DFT results

monoclinic Sc2Ge2Sb2Te3Se5 (Pm, #6) by r2SCAN (remark: doubtful: it includes the strain energy of another functional's geometry) → energy of mixing from ScGeSbTe4 and ScGeSbSe4 in the R3m structure -4.183 meV/atom
monoclinic ScGeSbTe3Se (Pm, #6) by PBE (remark: doubtful: it includes the strain energy of another functional's geometry) → energy of mixing from ScGeSbTe4 and ScGeSbSe4 in the R3m structure 8.165 meV/atom